Computed values

formula, symmetry, method, remark, result
tetragonal Ca₂Ga₃Sr, "P4/mmm, tetragonal", PET-OMAD-S (machine-learned potential), without LO-TO splitting, highest zone-center phonon frequency 179 cm-1
orthorhombic FeMnNi₄Pt₂, "C222, orthorhombic", r²SCAN, -, calculated band gap 0.00 eV